DFT results

compound, space group, case, functional, remark, result
PdNi2Si2, I4/mmm, -, SevenNet-l3i5 (machine-learned potential), -, mean atomic volume 13.0 Å3/atom
CdZnNaKSbP, No. 156, -, DFT-LDA, doubtful: the gap is so narrow that the bands may be inverted, electron effective mass 0.06 m_e
Ni5Ti, No. 65, (001) plane strained biaxially by +0.75%, SevenNet-l3i5 (machine-learned potential), -, E_strain 0.713 meV atom⁻¹; average in-plane stress (tensile positive) 1.312 GPa
Zn3Cd2S3Se2, No. 166, -, hybrid DFT (HSE06), doubtful: it includes the strain energy of another functional's geometry, formation energy -0.57 eV per atom
ordered Al0.5Ga0.5Te, No. 8, -, HSE06+D3, -, average Te-site bond length (3 nearest neighbors) 2.671 Å
CO2, No. 166, under 0.5 GPa, HSE06+D3, doubtful: two programs disagree under rVV10, unit cell dimension c 5.366 Å; volume strain εV -6.273 %
As2TeO6, No. 64, -, hybrid DFT (HSE06), -, calculated bandgap 1.92 eV
Ga4In3SbAs6, No. 160, (0001) plane strained biaxially by -2%, DFT (r2SCAN), -, calculated bandgap 0.00 eV
K5CuO2Te, P4/mmm, -, DFT (r2SCAN), -, mass density 2.685 g/cm3; avg. NN distance rNN 2.498 Å; unit cell dimension a 5.379 Å; unit cell dimension c 8.949 Å; average K-site bond length (2 nearest neighbors) 2.700 Å
Ir2Cr, No. 12, -, HISS, -, mean atomic volume 12.9 Å3/atom
1:2 ordered perovskite Ta2MgBa3O9, -, -, DFT (r2SCAN), -, formation energy -3.31 eV per atom
Li2HPSe4, No. 1, -, PET-OMat-S (machine-learned potential), -, mean atomic volume 22.5 Å3/atom